Within HISS, an Si2=N• dangling bond near the Si$_3$N$_4$/Si(001) interface (distance from interface 2 into the amorphous Si$_3$N$_4$: 4.2 Å) (remark: one site in one model; one charge is only metastable; the same calculation in HSE06 missed its lab check) is found to have an E(+1/0) − E$_V$, with E$_V$ of Si of -1.26 eV. Within ωB97M-V/SMD//B3LYP-D4, the aqueous-phase reaction SiH$_2$(SiH$_3$)-SiH$_3$ + HF in the presence of HCl (Si–Si cleavage, Si cluster model) (direct reaction with 1 M pre-associated etchant without forming an adduct, 3 extra explicit solvent waters) (remark: this method missed its lab check) is found to have a Gibbs free energy of the transition state (Si–F formation, Si–Si cleavage and 3 H transfers) relative to the separated reactants at 25 °C of 132.5 kJ/mol and a product-complex free energy at 25 °C, referenced to the free reactants of -62.4 kJ/mol. Within PBEsol ΔSCF on r2SCAN+rVV10 geometries, a Cl atom (bonded to Si of the surface) of reacted SiCl4 (split into Cl3Si (on Si) and Cl (on Si)) on adsorbate-free Si(100) with buckled Si-Si dimers in a p(2×2) arrangement (coverage 0.85 × 10¹⁴ cm⁻²) (remark: not checked against measurements; other products may be lower) is found to have a Cl 2p3/2 core-level shift with respect to Si-bound Cl in gaseous SiCl$_4$ of -2.77 eV. Interstitial Pt (Pt$_\text{i}$) in quartz (SiO$_2$) (P3$_2$21, no. 154) (charge -1, spin 1/2, about C1 symmetry, nucleus: O with 2 Si at 1.61 Å, 2.81 Å from the atom with the most spin) was studied in HSE (remark: this charge is never the stable one), where its l = 1 component of the spin population in the atom's PAW sphere equals 0.004 electrons. Within HSE06 (partly with r2SCAN force constants) + T-matrix and Boltzmann transport, Nb substituting for In (Nb$_\text{In}$) in ZnInGaO$_4$ (R3m, no. 160) (ordered structure, charge state +2, phonon-carrier scattering neglected, directionally averaged) (remark: the same calculation in r2SCAN missed its lab check on dopants that give free carriers; the defect's scattering is probably a little low; the change in the bonds probably reaches beyond the atoms calculated; the real, disordered material conducts heat much less well) is found to have a n$_{defect}$ for a 10% reduction in κ$_L$ at room temperature of 3.3e+19 cm⁻³ and a n$_{defect}$ for a 50% reduction in κ$_L$ at room temperature of 9e+20 cm⁻³. Within RPBE//rev-vdW-DF2, CCHCHC(C)CC on Ir(211) (remark: the same calculation in rev-vdW-DF2 missed its lab check) is found to have a formation energy (reference species: CH$_4$(g), H$_2$(g)) of 10.08 eV. Tetrakis(dimethylamido)titanium adsorbed on a full inhibitor layer of bis(dimethylamino)dimethylsilane (bound by SiMe2(NMe2)2 → SiC6H17N2* + ½ H2; 1.9 per nm²), less one molecule per cell, on bare Ru(0001) (1.57 nm² cell, gas at 10 Pa) was studied in transition-state theory on r2SCAN+rVV10 (remark: not checked against measurements; it binds more strongly between the inhibitors; rates may be too high at low temperature; with estimated vibrations), where its log10 θ$_{mol}$,eq (fractional, non-reactive) at 250 °C equals -4.2. interstitial-type H defect near the boundary of non-crystalline SiO$_2$ on non-crystalline InGaZnO$_4$ (depth of 5.7 Å in amorphous SiO$_2$ from interface 1, 1 O neighbor(s) in charge state +1, 1 Si neighbor(s) in charge state -1) was studied in HSE (remark: one site in one model; one charge is only metastable; includes a wider rearrangement of the stack; its depth differs with its charge; this method missed its lab check), where its E(+1/-1) − E$_V$, with E$_V$ of amorphous InGaZnO$_4$ equals 3.50 eV, its energy from the +1/-1 transition level up to the amorphous InGaZnO$_4$ CBM equals -0.88 eV, its E(+1/-1) − E$_V$, with E$_V$ of amorphous SiO$_2$ equals 4.26 eV and its energy from the +1/-1 transition level up to the amorphous SiO$_2$ CBM equals 3.21 eV. Within RPBE, the vacancy-Ag pair (Vac$_\text{Mo}$–Ag$_\text{Mo}$) in Mo (at the global minimum of its migration energy profile) (remark: the same calculation in PBEsol missed its lab check) is found to have a lowest principal value of the force dipole tensor (positive when it dilates the crystal) of -9.5 eV, an intermediate principal elastic dipole component (sign convention: positive = expansive) of -5.3 eV and a largest principal value of the elastic dipole tensor (positive for lattice expansion) of -5.3 eV. HF on clean β-Si$_3$N$_4$(10$\bar{1}$0) (not dissociated, surface concentration 0.76E14 cm-2) was studied in RPA@PBEsol//r2SCAN+rVV10 (remark: not checked against measurements; at best metastable, as a reacted form is lower in r2SCAN+rVV10), where its E$_{slab}$+ads − E$_{slab}$ − E$_{ads}$,free equals -0.52 eV. Within r2SCAN+rVV10, a free-standing (010) film of 6 cation layers cut from antipolar orthorhombic (Pbca) HfO2 (indexed on a 10.0 × 5.2 × 5.0 Å cell, at +1.5% biaxial strain, bare) (remark: not checked against measurements; the k-mesh can miss a band edge) is found to have an E$_{vac}$ − E$_{VBM}$ averaged over both surfaces of 8.37 eV, an E$_{vac}$ − E$_{CBM}$ averaged over both faces of 3.83 eV and a computed VBM–CBM gap (counting any surface states) of 4.55 eV. Within RPBE//rev-vdW-DF2, the decomposition of SiBr$_2$N(CH$_3$)$_2$* to N(CH$_3$)$_2$* + SiBr$_2$* on the Si-terminated (10$\bar{1}$1) facet of hexagonal-phase MoSi$_2$ (remark: the saddle has no imaginary mode on a rigid slab; the barrier may be too low, as DFT didn't follow the whole path) is found to have an intrinsic activation energy of the surface step, from the adsorbed reactant of 0.42 eV. Within PW6B95-D3(BJ)//ωB97X-D3(BJ), the reaction of RhCl(PF₃)₂ with SiH₂Cl₂ to form Rh(SiHCl₂)(PF₃)₂ and HCl in the gas phase (remark: not checked against measurements) is found to have a TS enthalpy at 298 K relative to separated reactants (singlet pathway, step 2 of 2) of -8.4 kJ/mol. the reaction CH2CH* → C2H2* + H* on Si-terminated C54-TiSi2(111) was studied in r2SCAN+rVV10//rev-vdW-DF2 (remark: not checked against measurements), where its reaction energy with each species adsorbed separately equals 0.05 eV. Within harmonic transition-state theory on rev-vdW-DF2, the reaction BOCH(CH2N(CH3)2)(CH3)* → dmap* + B* on Cu(111) (dmap: 1-dimethylamino-2-propoxide) (remark: this method missed its lab check on barriers) is found to have a log10 of the forward rate constant in s⁻¹ at 200 °C of -16.1, a log10 of the forward rate constant in s⁻¹ at 300 °C of -11.1, a log10 of the forward rate constant in s⁻¹ at 400 °C of -7.6 and a log₁₀(k_−1/s⁻¹), reverse step, per site with θ = 1 for each reacting adsorbate, T = 300 °C of 6.9. I(ads) on Rh(111) was studied in rev-vdW-DF2, where its shortest I-Rh distance (adsorbate I, surface Rh) equals 2.66 Å. Within rev-vdW-DF2 with HSE06 band edges, interstitial Ti (Ti$_\text{i}$) in 4H-SiC (chemical potentials referenced to the elemental phases) (remark: a lower state may be missing; not checked against measurements) is found to have a defect formation enthalpy with the Fermi energy at midgap of 5.88 eV and a thermodynamically stable charge state at E$_F$ = E$_{VBM}$ + E$_g$/2 of 2 e. I on P's site in zinc-blende InP (F-43m) (with the pure elements as reservoirs) was studied in rev-vdW-DF2 with HSE06 band edges (remark: not converged with the cell's size; not checked against measurements), where its defect formation enthalpy with the Fermi energy at midgap equals 0.87 eV and its thermodynamically stable charge state at E$_F$ = E$_{VBM}$ + E$_g$/2 equals 2 e. Within LAK on r2SCAN geometries, an O atom (neighbours Ga at 1.89 Å (which has 4 O), Ga at 1.93 Å (4 O), Ga at 2.00 Å (5 O); 2.53 Å from the defect) at an O vacancy (charge +1; the missing O was bonded to 3 Ga; nearest metals Ga at 1.8 Å, Ga at 1.8 Å, Ga at 2.8 Å, Ga at 3.1 Å and Ga at 3.6 Å) in amorphous Ga$_2$O$_3$ (a-Ga$_2$O$_3$) (remark: not checked against measurements; a learned potential made the glass; this form is never the stable one in HSE06) is found to have an oxygen-17 isotropic hyperfine coupling (HFC) of -106 MHz, an oxygen-17 principal hyperfine parameter A of smallest magnitude of -89.0 MHz, a principal ¹⁷O hyperfine coupling constant of intermediate magnitude of -90.0 MHz and a principal ¹⁷O HFCC (largest in magnitude) of -138 MHz. Al(CH$_3$)$_3$* dissociation to Al(CH$_3$)$_2$* and CH$_3$* on the Al-terminated RuAl(100) surface at a precoverage of 22.3 Ru nm⁻² (surface cell area 1.07 nm²) was studied in harmonic transition-state theory on optB88-vdW//rev-vdW-DF2 (remark: the same calculation in rev-vdW-DF2 missed its lab check on clean surfaces' barriers; the program warned about an electronic state; the layer is metastable; no saddle was found on the path; may be too fast, as any rise to the separated fragments isn't counted), where its log₁₀ of the surface reaction probability per collision from the gas phase at 300 °C equals 0.0. Within LC-ωPBE-D3(BJ)/SMD//B3LYP-D4, Si–O scission in Si(OH)$_3$-OH(aq) by F⁻(aq) (extra explicit waters: 3, etchant: 1 M, mechanism: associative) (remark: this method missed its lab check) is found to have a ΔG(separated reactants → reactant complex) at 25 °C of 14.7 kJ/mol, a ΔG‡(TS1) vs. separated reactants (Si–F formation, 25 °C) of 46.6 kJ/mol, a relative Gibbs energy of the intermediate adduct (25 °C, separated reactants taken as zero) of 37.2 kJ/mol, a Gibbs free energy ΔG at 25 °C of the second transition state, involving cleavage of the Si–O bond and 2 hydrogen transfers, referenced to infinitely separated reactants of 82.8 kJ/mol and a product-complex free energy at 25 °C, referenced to the free reactants of 32.2 kJ/mol. The reaction [C2H3O2]* + MoCp2H2 → H* + [C2H3O2]MoH(C5H5)2* (MoCp2H2 = bis(cyclopentadienyl)dihydridomolybdenum) at a full inhibitor layer of acetic acid (bound by AcOH + OH* → C2H3O2* + H2O; 5.4 per nm²), less one molecule per cell, on a-Al$_2$O$_3$ with an OH site density of 7.2 sites/nm² (1.11 nm² supercell) was studied in rev-vdW-DF2//r2SCAN+rVV10 (remark: not checked against measurements; one patch of a glass that a learned potential made; the reference layer relaxed to a lower form; the slab has a lower form), where its reaction energy from the separated reactants to the adsorbed products equals 1.26 eV. the reaction MoH(Cp)* → MoH* + (Cp)* on Mo/N-terminated β-Mo2N(001) was studied in rev-vdW-DF2 (remark: this method missed its lab check; only an estimate, as no saddle converged), where its intrinsic activation energy of the surface step, from the adsorbed reactant equals 1.53 eV.